Simulation summary

Compound & System & Functional & Remark & Energy barrier for the surface reaction from the adsorbed initial state [eV] & Activation barrier for the back reaction starting from separately adsorbed products [eV] \\
\hline
chd* → cyclo[CH2CHCHCHCHCH]* + H* on Rh(111) with 7.9 CO nm⁻² preadsorbed & 1.01 nm² cell, chd: 1,3-cyclohexadiene & r²SCAN+rVV10//rev-vdW-DF2 & the same calculation in rev-vdW-DF2 missed its lab check on clean surfaces' barriers; the slab's lower magnetic state isn't used & 0.26 & 0.62 \\